{"compound": "monoclinic HfO2", "space_group": "P21/c", "system": "Mg on Hf's site next to Sn on Hf's site, charge -1, spin 1/2, about C1 symmetry, nucleus: O with 2 Hf at 1.97 to 2.06 Å and 1 Mg at 2.01 Å, 2.77 Å from the atom with the most spin", "method": "DD-PBE0 on HSE06 geometries", "remark": "this charge is never the stable one", "isotropic hyperfine parameter a for ¹⁷O [MHz]": -4.21, "¹⁷O anisotropic HFCC A_aniso (A∥ = A_iso + 2A_aniso) [MHz]": -3.72, "¹⁷O CQ [MHz]": 0.81, "site spin magnetisation (Voronoi-cell integration) [electrons]": 0.020}
{"compound": "alpha-alumina", "space_group": "R-3c", "system": "substitutional carbon on the aluminum site complexed with substitutional germanium on the aluminum site (CAl–GeAl), charge +1, spin 1/2, about C3 symmetry, nucleus: O with 1 C at 1.39 Å and 3 Al at 1.97 to 2.16 Å, 1.39 Å from the atom with the most spin, mean of 3 alike", "method": "r²SCAN on HSE06 geometries", "remark": "in a test radical the isotropic part was over 25% off the all-electron value", "isotropic hyperfine parameter a for ¹⁷O [MHz]": -22.1, "¹⁷O anisotropic HFCC A_aniso (A∥ = A_iso + 2A_aniso) [MHz]": -13.7}
{"compound": "m-zirconia", "system": "substitutional gallium on the zirconium site complexed with substitutional nitrogen on the oxygen site (GaZr–NO), charge +3, spin 1/2, on the O site with 3 Zr at a mean 2.09 Å, about C1 symmetry, nucleus: O with 1 N at 1.35 Å and 2 Zr at 2.19 to 2.31 Å, 1.35 Å from the atom with the most spin", "method": "r²SCAN on HSE06 geometries", "remark": "in a test radical the isotropic part was over 25% off the all-electron value", "isotropic hyperfine parameter a for ¹⁷O [MHz]": -18.9, "¹⁷O anisotropic HFCC A_aniso (A∥ = A_iso + 2A_aniso) [MHz]": -22.5}
{"compound": "HfZrO4 (HZO)", "space_group": "Pc", "system": "substitutional cobalt on the hafnium site (CoHf), polar orthorhombic phase, Hf and Zr in alternate (001) planes, charge 0, spin 5/2, about C1 symmetry, nucleus: O with 1 Co at 2.05 Å, 2 Zr at 2.13 to 2.25 Å and 1 Hf at 2.26 Å, 2.05 Å from the atom with the most spin", "method": "DD-PBE0 on HSE06 geometries", "remark": "a lower, rearranged state exists", "isotropic hyperfine parameter a for ¹⁷O [MHz]": -10.6, "¹⁷O anisotropic HFCC A_aniso (A∥ = A_iso + 2A_aniso) [MHz]": -4.14, "¹⁷O CQ [MHz]": -2.07, "site spin magnetisation (Voronoi-cell integration) [electrons]": 0.146}